First-principles data

At the LDA level, H$_{\mathrm{i}}^{0}$ in fcc titanium (27 atoms per supercell, pure elements as reference) (remark: doubtful: it includes the strain energy of another functional's geometry) shows a formation energy of -1.03 eV. At the r2SCAN+SOC level, W$_{\mathrm{Nb}}$ in TaNbC$_{2}$ (Pmma) (substituted fraction x = 1/8) shows a density of states within about 0.4 eV of the Fermi level of 0.361 states/eV per atom.